Computed values

Compound, Space group, Functional, Result
InSbSe, "Pm, monoclinic", HSE, calculated minimum direct band gap 1.67 eV
SnNH3Br2, "Cm, monoclinic", HSE, calculated minimum direct band gap 3.32 eV
CaBe2Sb2, C2/m, HSE, calculated minimum direct band gap 1.40 eV; calculated E_g^SOC 0.37 eV; density ρ 4.56 g/cm³; E_compound − E_competing phases 44 meV atom⁻¹
BaInTiNbO6, R3m, HSE, calculated minimum direct band gap 1.04 eV; calculated E_g^SOC 0.85 eV
CuAsTe2, "Pnma, orthorhombic", HSE06+D3, calculated minimum direct band gap 0.93 eV; density ρ 6.51 g/cm³; E_compound − E_competing phases 56 meV atom⁻¹
Al4BeTe7, "P21, monoclinic", HSEsol, calculated minimum direct band gap 2.08 eV; calculated E_g^SOC 1.80 eV; density ρ 4.76 g/cm³; E_compound − E_competing phases 16 meV atom⁻¹
ordered AlSb0.5As0.5, "I-42d, tetragonal", HSE, calculated minimum direct band gap 1.83 eV
magnesium selenite (MgSeO3), "Pnma, orthorhombic", HSE, calculated minimum direct band gap 5.92 eV; calculated E_g^SOC 5.59 eV